Calculated properties

crystal	space group	system	method	remark	result
AlB2N3	No. 6	neutral Al vacancy (site 1 of 2), 48-atom cell, from the pure elements	AM05	doubtful: it includes the strain energy of another functional's geometry	energy of formation 7.06 eV
lead tin selenide Pb5Sn2Se7	No. 12	(010) facet, 13.4 Å film	HSE06	-	E_vac − E_VBM 4.48 eV
La4Ni6Pt2SiGe7	No. 121	-	r²SCAN	-	V/N 17.4 Å3/atom
tetragonal MnRh2Sb (100)	-	8.2 Å film	r²SCAN	-	surface energy 1.42 J m-2
CuSiO3	No. 51	Nb atom occupying a Si lattice site, 12.5% Nb	GAM	not the ground state	total spin magnetic moment of the cell 6.999 μ_B; maximum atom-resolved spin moment 0.569 μ_B
chalcopyrite CdSiAs2	-	Ga atom occupying a Cd lattice site, 1 in 10	r²SCAN	-	unit cell dimension a 5.902 Å; cell length c 10.98 Å; average bond length at the dopant site (4 nearest neighbors) 2.543 Å; relative change in volume per atom -0.152 %
TiTaNb2C3	R3m	neutral C vacancy (site 3 of 3), 28-atom cell	r2SCAN+D3(BJ)	-	D(E) averaged from about 0.4 eV below to about 0.4 eV above E_F 0.361 states/eV per atom
Ca-Pd-Cu-Ga compound CaPdCuGa2	No. 119	(100) facet, 8.5 Å film	r2SCAN+SOC	-	work function φ 3.84 eV
vanadium iron gallium selenide V3FeGaSe8	No. 160	neutral Fe on the vanadium site, 26-atom cell, from the pure elements	PET-OMat-S (machine-learned potential)	-	energy of formation 1.36 eV
W-Ru compound W3Ru	No. 223	Zr atom occupying a W lattice site, 1 in 24	r2SCAN+SOC	-	energy of substitution -0.26 eV
HfZrO	P3m1	(11-20) surface, 4.8 Å film	vdW-DF2	-	D(E) averaged from about 0.2 eV below to about 0.2 eV above E_F 0.777 states/eV per atom
Pt6Ni5Zn	Immm	(001) surface, 17.2 Å film	PBEsol	-	work function φ 5.40 eV